We ran DFT-r2SCAN on orthorhombic Y13N15 in No. 65 and found that its net spin moment is 0.00 μB/atom.
We ran DFT-r2SCAN on La3Pd3O11 in Pn-3 and found that its largest site-resolved magnetic moment is 0.11 μB, its magnetic polarization J is 0.06 T and its magnitude of the spin polarization at the Fermi level is 95 %.
We ran DFT-r2SCAN on cubic YbNi4In in No. 216 and found that its volumetric mass density is 10.34 g/cm3, its formation energy with respect to competing phases is -25 meV per atom, its E_coh per atom is 4.14 eV/atom and its DOS at the Fermi level is 0.82 per eV per atom.
When Ba4Zn5As4O3 in C2221 is calculated with DFT-HSE06, the computed bandgap energy is 0.93 eV.
When orthorhombic MoOsSi in No. 62 is calculated with DFT-r2SCAN, the shear modulus of elasticity is 121 GPa and the Young's modulus (Y) is 314 GPa.
When NaTaN2 in Pna21 is calculated with DFT-r2SCAN, the compression modulus is 70 GPa.
We ran DFT-r2SCAN on orthorhombic Co2HfSi in No. 62 and found that its volume is 13.2 Å³ per atom.
We ran DFT-r2SCAN on monoclinic Y2CuAu3 in No. 8 and found that its computed bandgap energy is 0.00 eV.
When the (023) surface of orthorhombic Zr3Ni in No. 63 (NM calculation) is calculated with DFT-r2SCAN, the WF is 3.99 eV.
We ran HSEsol on triclinic Mg13Cd7Zn14SnSe35 in No. 1 and found that its formation energy is -1.00 eV/atom.
We ran DFT-r2SCAN on rhombohedral YBiO3 in No. 161 and found that its volumetric mass density is 7.23 g/cm3, its formation energy with respect to competing phases is 65 meV per atom and its E_coh per atom is 5.52 eV/atom.
We ran r²SCAN+rVV10 on monoclinic KBa15Fe8S32 in No. 8 and found that its net spin moment is 0.00 μB/atom.